Computed values

compound  space group  case  method  remark  substitution energy [eV]
Zr2Pt9Sn  P4/mmm  Cu substituting for Pt (site 2 of 4), 1 in 18  PBEsol  -  1.11
Ag2CdSiS4  Pmn2_1  gallium replacing cadmium, 1/4 substitution  PET-OMat-S (machine-learned potential)  -  0.63
sudovikovite (PtSe2)  -  beryllium replacing platinum, 1/9 substitution  rVV10  -  0.67
Mg2CdTe3  Cc  phosphorus replacing tellurium (site 1 of 3), 1/18 substitution  PBEsol  -  1.85
Zr7C2N5  P-1  oxygen replacing nitrogen (site 1 of 3), 1/10 substitution  r²SCAN+D3(BJ)  doubtful: it includes the strain energy of another functional's geometry  -1.63
Au3Ag2In3  P6_3/mcm  nickel replacing silver, 1/8 substitution  r2SCAN  -  0.66
PdGeS3  C2/m  Si substituting for Ge, 1 in 6  r²SCAN+rVV10  -  -0.99
TiNb2Sb  P4_2/mmc  tin replacing antimony, 1/8 substitution  MACE-MPA-0 (machine-learned potential)  -  0.36
ordered Ta0.5Nb0.5C  P-6m2  boron replacing carbon (next to 3 Nb and 2 Ta), 1/16 substitution  PBEsol  doubtful  0.55
2H-CuAlO2  P63/mmc  P substituting for O, 1 in 16  HSE06  doubtful: it includes the strain energy of another functional's geometry  7.99
ordered ZrBr2.5Cl0.5  Amm2  niobium replacing zirconium, 1/8 substitution  vdW-DF3-opt1  -  2.34
ordered inverse spinel Zn2TiO4  -  vanadium replacing titanium, 1/4 substitution  HSE06  doubtful: it includes the strain energy of another functional's geometry  1.88
CaScZn4  F-43m  mercury replacing zinc, 1/16 substitution  LDA  doubtful: it includes the strain energy of another functional's geometry  -0.14
Hf3ZrO  Pm-3m  S substituting for O, 1 in 8  r²SCAN+D3(BJ)-ATM  -  2.87
AgSbO3  C2/m  arsenic replacing antimony, 1/6 substitution  r²SCAN+D4  -  0.87
LaInF6  Fm-3m  sulfur replacing fluorine, 1/24 substitution  r2SCAN  -  4.94
ordered YAs0.25Sb0.75  Cmmm  tin replacing arsenic, 1/4 substitution  PET-OMAD-S (machine-learned potential)  -  1.89
WGe2  I4/mmm  hafnium replacing tungsten, 1/9 substitution  PBEsol  -  -1.14
Ti5NbCo6  C2/m  copper replacing cobalt (next to 5 Co, 2 Nb and 6 Ti), 1/12 substitution  PBEsol  doubtful: it relaxed to a cell whose proportions differ from the given one's by over 8%  0.69
CrPd6Zn  Pmmm  Au substituting for Pd (next to 2 Cr, 8 Pd and 2 Zn), 1 in 24  PBEsol  -  0.03
ordered ZnSe0.375Te0.625  P3m1  antimony replacing tellurium (site 5 of 5), 1/15 substitution  HSE06  doubtful: it includes the strain energy of another functional's geometry  1.91
RhNiSi2  P4mm  germanium replacing silicon (next to 4 Ni, 2 Rh and 4 Si), 1/16 substitution  MACE-MPA-0 (machine-learned potential)  -  0.67
Zr5Ru  P4/mmm  titanium replacing zirconium (site 3 of 3), 1/20 substitution  optB86b-vdW  doubtful: it includes the strain energy of another functional's geometry  0.24
Pb3Sn2HgTe6  P-1  antimony replacing tellurium (next to 3 Pb and 3 Sn), 1/18 substitution  PBEsol  -  0.88